First-principles data

| formula | space group | theory | result |
|---|---|---|---|
| As<sub>3</sub>GeSc<sub>4</sub> | #221 | DFT (r2SCAN) | electrical resistivity due to phonon scattering at room temperature in the direction of highest conductivity, calculated with r²SCAN 19.61 μΩ-cm; resistivity ratio of the least conductive to the most conductive direction at the r2SCAN level 1; phonon contribution to the resistivity at 77 K (Ziman formula, r2SCAN meta-GGA) 2.17 μΩ-cm; r2SCAN phonon-limited TCR at room temperature 0.383 % per K; Drude relaxation time at room temperature (r2SCAN) 19.9 fs; plasma energy ħω_p (r2SCAN) 3.54 eV |
| ordered Li<sub>2</sub>Ba<sub>0.5</sub>Ca<sub>0.5</sub>Pt<sub>2</sub> | #123 | DFT (r2SCAN) | electrical resistivity due to phonon scattering at room temperature in the direction of highest conductivity, calculated with r²SCAN 6.40 μΩ-cm; resistivity ratio of the least conductive to the most conductive direction at the r2SCAN level 3.27; phonon contribution to the resistivity at 77 K (Ziman formula, r2SCAN meta-GGA) 2.24 μΩ-cm; r2SCAN phonon-limited TCR at room temperature 0.362 % per K; Drude relaxation time at room temperature (r2SCAN) 20.1 fs; plasma energy ħω_p (r2SCAN) 4.52 eV |
| L12 InPt<sub>3</sub> | - | DFT (r2SCAN) | electrical resistivity due to phonon scattering at room temperature in the direction of highest conductivity, calculated with r²SCAN 20.99 μΩ-cm |
| BaGeSiZn<sub>2</sub> | #107 | DFT (r2SCAN) | electrical resistivity due to phonon scattering at room temperature in the direction of highest conductivity, calculated with r²SCAN 25.83 μΩ-cm; resistivity ratio of the least conductive to the most conductive direction at the r2SCAN level 1.64; phonon contribution to the resistivity at 77 K (Ziman formula, r2SCAN meta-GGA) 5.09 μΩ-cm; r2SCAN phonon-limited TCR at room temperature 0.36 % per K; Drude relaxation time at room temperature (r2SCAN) 12.6 fs; plasma energy ħω_p (r2SCAN) 3.61 eV |